Computed values

With DFT (PBEsol), we obtain for ordered Na0.5Li2.5As (P3m1, no. 156) a me* of 0.33 m0.

With r²SCAN+D3(BJ)-ATM, we obtain for ordered TlGaS0.5Se1.5 (P3m1, no. 156) a me* of 0.09 m0.

With DFT (PBEsol), we obtain for GaAlO3 (R3m, no. 160) a me* of 0.29 m0.

Calculations on ordered ZnS0.25Se0.5Te0.25 (I-4, no. 82) with DFT-LDA yield a me* of 0.08 m0.